According to PET-OMat-S (machine-learned potential), Ni2BiSb (Amm2, No. 38) has an elastic Debye temperature of 216.2 K.
According to MACE-MPA-0 (machine-learned potential), BaSrO4 (C2/m) (1 + 1 superlattice) has an elastic Debye temperature of 368.3 K.
According to SevenNet-0 (machine-learned potential), Pd2Pt2NiCu3 (P4mm) (1 + 1 superlattice) has an elastic Debye temperature of 287.7 K.
According to PET-OMat-S (machine-learned potential), TiNb4In (Amm2, No. 38) has an elastic Debye temperature of 256.6 K.
According to GGA-PBEsol, BaSr2Mg (P4mm, No. 99) has an elastic Debye temperature of 154.8 K.
According to PET-OMAD-S (machine-learned potential), TaPd5 (C2/m, No. 12) has an elastic Debye temperature of 341.2 K.
At the PET-OMAD-S (machine-learned potential) level, Au2InSn (P-6m2, No. 187) (1/1 SL) shows an elastic Debye temperature of 164.4 K.
At the PET-MAD-S 1.6 (machine-learned potential) level, Cd3Zn3Se2Te4 (Pm) shows an elastic Debye temperature of 195.9 K.
According to MACE-MPA-0 (machine-learned potential), CoCu2 (Cmcm, No. 63) has an elastic Debye temperature of 362.7 K.
At the GGA-PBEsol level, Sc2NiRuGa2 (Pmma, No. 51) (1/1 SL) shows an elastic Debye temperature of 395.8 K.
According to SevenNet-0 (machine-learned potential), Mg2TiGeO6 (C2/m) (1 + 1 superlattice) has an elastic Debye temperature of 538.3 K.
At the PET-MAD-S 1.6 (machine-learned potential) level, HfZrTiRuN4 (P2/m, No. 10) (1/1 SL) shows an elastic Debye temperature of 554.8 K.
According to PET-OMat-S (machine-learned potential), HfZrCuAgSn4 (Pmm2) (1 + 1 superlattice) has an elastic Debye temperature of 255.6 K.
According to PET-OMat-S (machine-learned potential), CuAgIn2Te4 (Pm, No. 6) (1/1 SL) has an elastic Debye temperature of 158.1 K.
According to GGA-PBEsol, CsBaSb (P4/nmm) has an elastic Debye temperature of 98.60 K.
According to PET-OMat-S (machine-learned potential), WFe3 (Cmcm, No. 63) has an elastic Debye temperature of 349.8 K.